Calculated properties

crystal, space group, case, theory, remark, result
C on O's site with added H near the interface of amorphous Al2O3 on amorphous InGaZnO4, -, 2.8 Å into the amorphous InGaZnO4 from interface 1, HISS, one site in one model; the glass itself may hold the carrier; the passivant doesn't stay bonded at the defect; includes a wider rearrangement of the stack; an unsure charge correction; its depth differs with its charge; the same calculation in HSE06 missed its lab check, defect level (+7/+3) above EV of a-InGaZnO4 3.55 eV
near-interface oxygen vacancy in a-La2O3/a-HfO2, -, "0.5 Å into the amorphous La2O3 from interface 1, at a site bonded to 1 Hf + 3 La", HSE, one site in one model; this method missed its lab check, isotropic 177Hf hyperfine parameter at the most spin-polarized atom in charge state -1 52.2 MHz
diamond(100)-(2×1) with each dimer atom capped by one H, -, "etch step (*C)2(*CH)CH + H2O(g) → (*C)2CH(OH) + *CH2 (H2O breaking the C-C dimer bond), 1.01 nm² cell", r2SCAN+rVV10, "its k-points omit Γ, so the gap may be too wide", "slab valence band maximum (VBM) including surface states, relative to vacuum, before reaction -4.66 eV; energy of the lowest unoccupied state of the initial slab, referenced to vacuum -0.30 eV"
gaseous BMe2(OtBu), -, name: (tert-butoxy)dimethylborane, binary-encounter-Bethe (BEB) theory on G0W0 levels//ωB97X-D3(BJ), not checked against measurements, total cross section for ionization by electron impact at 100 eV 21.0 Å²; total cross section for ionization by electron impact at 200 eV 16.7 Å²; total cross section for ionization by electron impact at 500 eV 9.77 Å²; total cross section for ionization by electron impact at 1000 eV 5.92 Å²
"ZnO(0001) (wurtzite, hydroxylated, 5.6 bridging OH/nm²)", -, "C atom (in C2H7GaNO; bonded to 3 H and N; one of 2 alike) of the adsorbed product of the step O-Ga(NMe2)2* + H2O → O-Ga(NMe2)(OH)* + HNMe2 (earlier: Ga(NMe2)3 monomer binds at O-H and loses NMe2 as HNMe2), coverage 0.92 per nm²", r2SCAN ΔSCF on r2SCAN+rVV10 geometries, "its lab check passed, but had no case like this; the slab has an unscreened polarization field; the slab's own field lowers the top's lines by roughly 0.2 eV against the substrate's; the product may have lower forms", binding energy Eb of the carbon 1s level with respect to the vacuum level of the surface without adsorbates (calibrated to one measured line) 288.83 eV
Mg1 O1, Fm-3m, "iron at the magnesium position, charge +2, spin 2, about D4h symmetry, nucleus: O with 1 Fe at 1.90 Å and 5 Mg at 2.14 to 2.39 Å, 1.9 Å from the atom with the most spin, mean of 4 alike", PBEsol on HSE06 geometries, -, ¹⁷O isotropic hyperfine coupling constant -4.16 MHz; anisotropic part b of the ¹⁷O hyperfine interaction (A∥ = a_iso + 2b) 2.08 MHz; electric quadrupole interaction constant eQV_zz/h of O-17 -4.18 MHz; integrated spin magnetization in the atom's Voronoi volume 0.080 electrons
hydroxylated α-quartz SiO2(10-10) with 7.6 vicinal silanol groups per nm², -, "C atom (in C2H6Al; bonded to 3 H and Al; one of 2 alike) of the adsorbed product of the step O-H* + AlMe3 → O-AlMe2* + CH4, coverage 0.76 per nm²", PBEsol ΔSCF on r2SCAN+rVV10 geometries, "its lab check passed, but had no case like this; the product may have lower forms", binding energy Eb of the carbon 1s level with respect to the vacuum level of the surface without adsorbates (calibrated to one measured line) 288.64 eV
"(Y, Li) co-doped anatase TiO2 (1 Y_Ti + 1 Li_i in 16 f.u.)", -, "lowest arrangement found, stress-free, space group P1", r2SCAN+rVV10, not checked against measurements, average length of the bonds to yttrium 2.169 angstrom; Y effective coordination number 5.8; average length of the bonds to titanium 1.947 angstrom; Ti effective coordination number 5.8; average length of the bonds to lithium 1.943 angstrom; Li effective coordination number 4.6
H_i in a-In-Ga-Zn-O (In:Ga:Zn = 1:4:1), -, 174-atom sample no. 7, r2SCAN + transition-state theory, "a learned potential made the glass; the activation energy is too high, to judge by measurements", "log₁₀ Dq (cm² s⁻¹), q = +1, at 100 °C -17.9"
Ag interstitial near the amorphous Al2O3/amorphous InGa3Zn2O8 interface, -, "1.5 Å into the amorphous InGa3Zn2O8 from interface 2, bonded to 4 O at charge +3, bonded to 3 O + 1 Zn at charge +1", HSE, one site in one model; a metastable level; the glass itself may hold the carrier; includes a wider rearrangement of the stack; the defect moves or rebonds away from this site; not converged with the cell's size, defect level (+3/+1) above EV of a-InGa3Zn2O8 0.80 eV
GaAlAs2 (space group P-4m2) in which Be replaces 3.12% of the Al atoms (3.4×10²⁰ cm⁻³), -, "ordered alloy, periodic array of neutral dopants, at the undoped r2SCAN lattice, no spin-orbit coupling", r²SCAN, not checked against measurements, "VBM energy of the doped crystal relative to the pristine VBM, after alignment at the host cores 0.044 eV; VBM spectral weight 98 %; proportion of the VBM wavefunction residing on Be 0.5 %; ΔEC on doping (host-core aligned) 0.021 eV; spectral weight PKm(k) of the conduction band edge state 100 %; Be character of the CBM 0.1 %"
initially clean Ru(0001) with 15.9 O atoms added per nm², -, "recoil ejection of O from the surface, kick along the outward normal to the O atom, which has 3 O-Ru bonds to the surface and is outermost, 0.76 nm² cell at 0 K", PBEsol on r2SCAN geometries, the same calculation in r2SCAN missed its lab check on differences between elements' cohesive energies, unrelaxed removal energy of neutral O (all atoms fixed) 5.30 eV
wurtzite GaN, P63mc, "lithium at the gallium position complexed with indium at the gallium position, charge -1, spin 1/2, about Cs symmetry, nucleus: Ga with 4 N at 1.88 to 1.97 Å, 3.85 Å from the atom with the most spin, mean of 2 alike", HSE, the isotropic part lacks core polarization, gallium-69 contact hyperfine constant -8.70 MHz; ⁶⁹Ga anisotropic hyperfine parameter b (A∥ = a + 2b) 0.32 MHz
"2-atom Mn cluster on bare NiSi(010), in the setting Pnma, whose b is the shortest axis", -, "lowest form found, including any reaction with the surface", RPBE, "the same calculation in r2SCAN+rVV10 missed its lab check; may include a change of the surface itself; it reacts with the surface, and a lower structure may well be missing; the thin slab distorts; the surface is metastable, as it has a lower form", "per-atom dissociation energy of the supported cluster into isolated adatoms -0.02 eV; E_bind per atom, free-atom reference (positive = stable) 3.39 eV"
transport of a substitutional Cu atom with an accompanying vacancy on the Al sublattice along the Σ3 (112)[1-10] symmetric tilt grain boundary of CsCl-prototype RhAl, -, -, GGA-PBEsol, not checked against measurements, defect formation energy at the boundary minus that of the same defect in bulk RhAl 0.22 eV
amorphous In-Ga oxide (In:Ga = 1:2), -, "O atom (of a hydroxyl; neighbours Ga at 2.06 Å (which has 6 O), Ga at 2.08 Å (4 O), In at 2.23 Å (6 O); H at 1.034 Å; 1.03 Å from the defect) at interstitial H (charge -1; as a hydroxyl; nearest metals In at 2.5 Å, In at 2.5 Å, Ga at 2.5 Å, Ga at 2.6 Å and In at 2.6 Å)", r²SCAN, "such values missed their lab check; a learned potential made the glass; metals trap two of the electrons, and in HSE06 such forms are almost never as stable as charge +1", C_Q(¹⁷O) -2.45 MHz; ηQ 0.88
amorphous In-Zn-O with In:Zn = 1:3, -, "O atom (bonded to 1 In and 3 Zn; 3.20 Å from the defect) at an O vacancy holding two H (charge 0; as two H on metals; the missing O was bonded to 1 In and 3 Zn; nearest metals In at 2.0 Å, Zn at 2.1 Å, Zn at 2.1 Å, Zn at 2.3 Å and In at 3.3 Å)", r²SCAN, not checked against measurements; a learned potential made the glass; with the core hole its sign may differ, "initial-state O 1s core-level binding energy shift relative to the O average in the defect-free film 0.07 eV; O 1s binding energy shift without final-state effects, relative to the same atom in the absence of the defect -0.02 eV"
β-phase Si3N4 (0001) surface with areal densities of 6.0 NH2/nm² and 6.0 NH/nm², -, "band of the symmetric C-H stretch of CH2 bonded to two C (mixed with the C-H stretch of CH2 bonded to two C; one mode per cell) at the reacting site after the step Ru(chd)(CO)3 → Ru(chd)(CO)2* + CO (chd = 1,3-cyclohexadiene), 1.5 nm² cell", rev-vdW-DF2, not checked against measurements; the product may have lower forms, IIR per cell (E ⊥ surface) 1.5 km/mol
monoclinic HfO2, P21/c, "In on Hf's site next to interstitial Cu, charge -1, spin 1/2, about C1 symmetry, nucleus: Cu with 3 O at 1.96 to 2.27 Å, 1 In at 2.58 Å and 3 Hf at 2.58 to 2.76 Å, part of the defect and with the most spin", PBEsol on HSE06 geometries, transition-metal guests' couplings missed their lab check; this charge is never the stable one, Fermi contact contribution to the ⁶³Cu hyperfine coupling 1965 MHz; dipolar ⁶³Cu hyperfine coupling A_dip (A∥ = A_iso + 2A_dip) 37.1 MHz
zinc-blende GaP, F-43m, "gallium monovacancy, net spin 1 μB at charge -2 and 0 μB at charge -3", HISS, such values missed their lab check, "vertical emission energy for radiative electron capture at charge state -2 0.77 eV; vertical optical ionization energy, electron to the conduction band, initial charge state -3 1.44 eV; vertical emission energy for radiative capture of a hole by the defect in charge state -3 1.10 eV; optical ionization energy (vertical) for hole detrapping from charge -2 1.77 eV"
amorphous In-Ga oxide (In:Ga = 1:1), -, "Ga atom (bonded to 5 O at 1.82 to 2.09 Å), defect-free, quenched sample 8", r2SCAN with semicore states, such values missed their lab check; a learned potential made the glass, ⁷¹Ga NMR quadrupolar coupling parameter C_Q -15.1 MHz
NH2 adsorbed on the (100) facet of NiAl with Al as the terminating layer, -, -, RPBE//rev-vdW-DF2, the same calculation in rev-vdW-DF2 missed its lab check, formation energy ΔEf with respect to gaseous NH3 and H2 -1.36 eV
gaseous ZnMe(CH2tBu), -, name: methyl(neopentyl)zinc, G0W0@ωB97X-D3(BJ)//ωB97X-D3(BJ), not checked against measurements, "IE of occupied level 14, numbered from the top with degenerate levels merged 16.5 eV; IE of occupied level 15, numbered from the top with degenerate levels merged 17.7 eV; IE of occupied level 16, numbered from the top with degenerate levels merged 21.3 eV; IE of occupied level 17, numbered from the top with degenerate levels merged 21.6 eV; IE of occupied level 18, numbered from the top with degenerate levels merged 22.2 eV; IE of occupied level 19, numbered from the top with degenerate levels merged 25.6 eV"
SiHI2 adsorbed at 5.7 CO nm⁻² precoverage on the Ni-terminated δ-Ni2Si(100) surface (axes b<a<c), -, 1.05 nm² cell, optB88-vdW//rev-vdW-DF2, "the same calculation in rev-vdW-DF2 missed its lab check on clean surfaces; the layer rearranges into a higher form than its reference, and a lower one may exist", "formation energy relative to HI(g), SiH4(g) and H2(g) -3.12 eV"